{"formula": "Li2AuTaTe4", "sg": "Pma2", "xc": "r²SCAN", "formation enthalpy [eV/atom]": -0.62}
{"formula": "ramsdellite TiO2", "sg": "Pnma", "case": "(110) surface", "experiment": "TiO2 (rutile, P42/mnm): mean surface energy 2.2 J/m² (calorimetry)", "xc": "r²SCAN", "surface energy σ [J/m2]": 0.66}
{"formula": "Al2GeTe", "sg": "I-42d", "xc": "r²SCAN", "mass per unit volume [g/cm3]": 3.94, "energy relative to the most stable decomposition products [meV per atom]": -5, "cohesive energy of the solid [eV/atom]": 3.60}
{"formula": "GeSiO4", "sg": "I-4", "xc": "r²SCAN0", "calculated smallest direct gap [eV]": 8.17, "mass per unit volume [g/cm3]": 2.97, "energy relative to the most stable decomposition products [meV per atom]": 46}
{"formula": "Ba3Pb2Si3O11", "sg": "P-6", "xc": "r²SCAN", "net magnetization [μB/atom]": 0.00}
{"formula": "Ba3Ru2O9", "sg": "R-3c", "case": "temperature: 300", "xc": "Boltzmann equation in PET-MAD, on a structure that the potential relaxed and DFT didn't", "direction-averaged lattice thermal conductivity at 300 K from the phonon BTE with a machine-learning interatomic potential [W m-1 K-1]": 2.28, "largest principal value of the lattice thermal conductivity tensor at 300 K (machine learning interatomic potential, phonon BTE) [W m-1 K-1]": 2.41, "lowest directional lattice thermal conductivity at 300 K from the Boltzmann transport equation with a machine-learning interatomic potential [W m-1 K-1]": 2.00, "lattice thermal conductivity anisotropy ratio κ_max/κ_min at 300 K (BTE, machine-learned potential)": 1.21, "MLIP-BTE average κ_lat at 300 K with no isotope scattering [W m-1 K-1]": 2.29, "average phonon linewidth-to-frequency ratio at 300 K from the Boltzmann transport equation with a machine-learned interatomic potential [%]": 2.29}
{"formula": "Nb2Se", "sg": "P4/nmm", "xc": "r²SCAN, for the best-conducting or the mean polarisation", "remark": "above a zero of ε1 at 0.82 eV that is too damped to count", "first plasmon energy Ep (best-conducting or mean polarisation) [eV]": 21.21}
{"formula": "LuCuO2", "sg": "R-3m", "xc": "r²SCAN", "bulk elastic modulus [GPa]": 136}
{"formula": "Ge4Si5O18", "sg": "C2", "xc": "r²SCAN, of the electrons alone, at long wavelengths", "n_max − n_min": 0.016, "index of refraction (n)": 1.613}
{"formula": "Ge6W8Mo3As6Te5Se2S15", "sg": "P3", "xc": "HSE", "calculated bandgap [eV]": 0.82}
{"formula": "Re2AgB3", "sg": "P-3m1", "xc": "r²SCAN+rVV10", "mass per unit volume [g/cm3]": 13.11, "energy relative to the most stable decomposition products [meV per atom]": 24, "cohesive energy of the solid [eV/atom]": 6.67, "N(EF) [per eV per atom]": 0.26}
{"formula": "Ti2NbRe", "sg": "Fm-3m", "xc": "r²SCAN", "spectrally averaged (400–700 nm) volume-normalised absorption of a small nanosphere in water [μm² per μm³]": 12.9}